formula; symmetry; case; theory; VBM depth below vacuum [eV]
PtNi₂S₆; C2/m; (201̄)-oriented surface, terminated by 3 S, with Ni₂Pt beneath, from the bulk band edges; HSE06; 5.91
Sr₂NF (strontium nitride fluoride); Fd3̄m; (100)-oriented surface, Sr-terminated, with NF beneath, from the bulk band edges; r2SCAN; 2.63
Rb2Li2GeO4; P-1; (010) surface, ending in Li over Rb, O and O, from the bulk band edges; r2SCAN; 3.01
Mg2TeSe; I-42d; (101) surface, ending in half a plane of Te over Mg, from the bulk band edges; HSE06; 6.63